Computed values

ordered WTe0.75S1.25 [Pm] was studied in PET-MAD-S 1.6 (machine-learned potential) (remark: doubtful: it includes the strain energy of another functional's geometry), where its energy relative to the composition-weighted average of WTe2 and WS2 in their Pmn21 forms equals -13.98 meV per atom.